Simulation summary

crystal	symmetry	case	method	remark	result
cadmium zirconate	R-3	in the unit cell of NiZrO3	DFT (PBEsol)	-	calculated Eg^dir 3.814 eV
C18H16O2	P2_1/c	-	RS-DDH	-	calculated Eg^dir 4.808 eV
Al4InP4As	I-4	-	RS-DDH	-	calculated Eg^dir 2.726 eV
Mg4RbSb3	P4/mmm	under uniaxial strain of -0.5% in the [001] direction	DFT (r2SCAN)	-	calculated Eg^dir 1.448 eV
VSc2AsO8	Amm2	+2.25% biaxial strain parallel to (001), zero out-of-plane strain	evGW0@r2SCAN	-	calculated Eg^dir 6.286 eV; median photon energy hν for optical transitions 10.71 eV
LiO2Cl	Cmcm	-	DD-RSH-CAM	-	calculated Eg^dir 7.549 eV
NbTaSrBa3O9	P3m1	+3% biaxial strain parallel to (0001), zero out-of-plane strain	evGW@r2SCAN	-	calculated Eg^dir 5.467 eV
C14H10N2	P21/c	at 2 GPa	r2SCAN+D4	-	calculated Eg^dir 2.685 eV
HgSn2Pb3Se6	C2/m	-	vdW-DF2	doubtful: the gap is so narrow that the bands may be crossed or inverted	calculated Eg^dir 0.627 eV
Cd3SSe2	P3m1	-	PBE0@PBE	-	calculated Eg^dir 2.178 eV
TaY3O7	Cmcm	-2% biaxial strain parallel to (010)	GLLB-SC	-	calculated Eg^dir 5.893 eV
In2YNaCl6	R3	-	hybrid DFT (HSE06)	-	calculated Eg^dir 4.711 eV